Computed values

Formula, Symmetry, Case, Functional, Remark, Result
Ca2BiAs, P4/mmm, -, r2SCAN+rVV10, -, electronic DOS in a window of about ±0.4 eV centered on the Fermi energy 0.390 states/eV per atom
Ru3CoAl4, #123, "Pt-for-Co substitution, 1 in 4", DFT (r2SCAN), -, electronic DOS in a window of about ±0.4 eV centered on the Fermi energy 0.613 states/eV per atom
CuGa5O8, F-43m, -, DFT (LDA), -, electronic DOS in a window of about ±0.4 eV centered on the Fermi energy 0.477 states/eV per atom; spin polarisation of the electronic states near the Fermi level -8.24 %; maximum spin magnetic moment on a single atom 0.080 μ_B
AgCu3Al6, #156, -, DFT-PBEsol, -, electronic DOS in a window of about ±0.4 eV centered on the Fermi energy 0.289 states/eV per atom
Y3CuAl3Si2, #157, "Sn-for-Al substitution, 1 in 9", r2SCAN+SOC, -, electronic DOS in a window of about ±0.4 eV centered on the Fermi energy 0.363 states/eV per atom
Cu2NiIn, #129, -, hybrid DFT (HSE06), -, electronic DOS in a window of about ±0.4 eV centered on the Fermi energy 0.308 states/eV per atom
Hf2ZrNb2S10, #156, -, r2SCAN+D3(BJ), -, electronic DOS in a window of about ±0.4 eV centered on the Fermi energy 0.305 states/eV per atom
Ta3W13, #38, "Nb-for-Ta substitution (next to 2 Ta and 6 W), 1 in 6", DFT (r2SCAN), -, electronic DOS in a window of about ±0.4 eV centered on the Fermi energy 0.370 states/eV per atom
CsRbRuCl4Br2, #119, -, AM05, -, electronic DOS in a window of about ±0.4 eV centered on the Fermi energy 0.471 states/eV per atom; spin polarisation of the electronic states near the Fermi level -85.52 %; maximum spin magnetic moment on a single atom 1.403 μ_B; Rb2RuCl4Br2–Cs2RuCl4Br2 mixing energy (I4/mmm endmembers as reference) 1.911 meV/atom
Co2FeSi, Fm-3m, "Nb substituting for Fe, 1 in 8", DFT (r2SCAN), -, electronic DOS in a window of about ±0.4 eV centered on the Fermi energy 0.279 states/eV per atom; net spin magnetic moment per cell 44.97 μ_B; maximum spin magnetic moment on a single atom 3.099 μ_B
WMoGe2Si2, #123, "neutral Si antisite on the Mo site, 24-atom cell", hybrid DFT (HSE06), -, electronic DOS in a window of about ±0.4 eV centered on the Fermi energy 0.253 states/eV per atom
RbBi2, Fd-3m, -, BLYP, "doubtful: the k-mesh, or the interpolation on it, may be too coarse", electronic DOS in a window of about ±0.4 eV centered on the Fermi energy 0.318 states/eV per atom
CsCl-type LaTl, Pm-3m, -, r2SCAN+SOC, -, electronic DOS in a window of about ±0.4 eV centered on the Fermi energy 0.801 states/eV per atom
MgZnGa, #187, -, hybrid DFT (HSE06), -, electronic DOS in a window of about ±0.4 eV centered on the Fermi energy 0.249 states/eV per atom
K2NiF4-type Sr2VO4, -, "Lu-for-Sr substitution, 1 in 10", r2SCAN-L, -, electronic DOS in a window of about ±0.4 eV centered on the Fermi energy 0.250 states/eV per atom; spin polarisation of the electronic states near the Fermi level 90.46 %; net spin magnetic moment per cell 5.968 μ_B; maximum spin magnetic moment on a single atom 1.305 μ_B
La3InO, #166, "Ge-for-In substitution, 1 in 7", hybrid DFT (HSE06), -, electronic DOS in a window of about ±0.4 eV centered on the Fermi energy 0.563 states/eV per atom
NiRhAl4, #123, -, DFT (r2SCAN), -, electronic DOS in a window of about ±0.4 eV centered on the Fermi energy 0.438 states/eV per atom; Voigt–Reuss–Hill shear modulus 47.53 GPa; Young's modulus E in the Hill approximation 126.9 GPa; RhAl2–NiAl2 mixing energy (Fm-3m endmembers as reference) 6.505 meV/atom; Poisson's ratio (Hill) 0.335; v_L (polycrystal) 6.348 km/s
PuBi, Fm-3m, "La substituting for Pu, 1 in 16", DFT (LDA), -, electronic DOS in a window of about ±0.4 eV centered on the Fermi energy 3.813 states/eV per atom; spin polarisation of the electronic states near the Fermi level 92.73 %; net spin magnetic moment per cell 75.95 μ_B; maximum spin magnetic moment on a single atom 4.934 μ_B
NbW3S5Te3, P3m1, -, MS1, -, electronic DOS in a window of about ±0.4 eV centered on the Fermi energy 0.280 states/eV per atom
kotulskite (PdTe), #194, -, DFT (r2SCAN), -, electronic DOS in a window of about ±0.4 eV centered on the Fermi energy 0.508 states/eV per atom
CaY2ZrP4, #10, "Sc-for-Zr substitution, 1 in 4", HISS, -, electronic DOS in a window of about ±0.4 eV centered on the Fermi energy 0.137 states/eV per atom
NbPt9Ga2, #123, -, DFT (r2SCAN), -, electronic DOS in a window of about ±0.4 eV centered on the Fermi energy 0.426 states/eV per atom
TiNiAl2, #156, "neutral Ni antisite on the Al site (12-fold site), 36-atom cell", DFT (r2SCAN), -, electronic DOS in a window of about ±0.4 eV centered on the Fermi energy 0.627 states/eV per atom
Ge10SiC, Cm, "neutral Ge vacancy (site 8 of 10), 36-atom cell", hybrid DFT (HSE06), -, electronic DOS in a window of about ±0.4 eV centered on the Fermi energy 0.129 states/eV per atom
La2Cu3GaGe4, #115, "In-for-Ge substitution (site 1 of 3), 1 in 16", hybrid DFT (HSE06), -, electronic DOS in a window of about ±0.4 eV centered on the Fermi energy 0.198 states/eV per atom
La2IrRh3Ga4, C222, "Sr substituting for La, 1 in 6", hybrid DFT (HSE06), -, electronic DOS in a window of about ±0.4 eV centered on the Fermi energy 0.391 states/eV per atom
2H-NbSe2, P63/mmc, "neutral Nb vacancy, 24-atom cell", r2SCAN+D3(BJ), -, electronic DOS in a window of about ±0.4 eV centered on the Fermi energy 0.579 states/eV per atom
Zr5Ge4, #193, "Nb-for-Zr substitution (8-fold site), 1 in 20", hybrid DFT (HSE06), -, electronic DOS in a window of about ±0.4 eV centered on the Fermi energy 0.352 states/eV per atom
V3Al, Pm-3n, -, WC, -, electronic DOS in a window of about ±0.4 eV centered on the Fermi energy 1.529 states/eV per atom
C15 LaPt2, Fd-3m, "Ni substituting for Pt, 1 in 16", DFT-PBEsol, -, electronic DOS in a window of about ±0.4 eV centered on the Fermi energy 0.510 states/eV per atom
ZrRuSi, Cc, -, r2SCAN+SOC, -, electronic DOS in a window of about ±0.4 eV centered on the Fermi energy 0.378 states/eV per atom
Ti2NbZn, P4/mmm, "neutral Ti vacancy, 32-atom cell", HSE12s, -, electronic DOS in a window of about ±0.4 eV centered on the Fermi energy 0.805 states/eV per atom